{"compound": "Al8SbAs7", "space_group": "F-43m", "system": "Br on Sb's site, an ordered alloy, with the pure elements as reservoirs", "method": "rev-vdW-DF2 with HSE06 band edges", "remark": "not checked against measurements", "formation energy with the Fermi level at midgap [eV]": 0.10, "lowest-formation-energy charge state at midgap [e]": 2}
{"compound": "exchange reaction GaH2(CH3)(g) + SiH4(g) → GaH3(g) + SiH3CH3(g)", "method": "transition-state theory with Eckart tunneling on PW6B95-D3(BJ)//ωB97X-D3(BJ)", "remark": "not checked against measurements", "common logarithm of the high-pressure limiting rate coefficient in cm³ molecule⁻¹ s⁻¹ at 100 °C": -28.9, "common logarithm of the high-pressure limiting rate coefficient in cm³ molecule⁻¹ s⁻¹ at 200 °C": -25.6, "common logarithm of the high-pressure limiting rate coefficient in cm³ molecule⁻¹ s⁻¹ at 300 °C": -23.4, "common logarithm of the high-pressure limiting rate coefficient in cm³ molecule⁻¹ s⁻¹ at 400 °C": -21.9}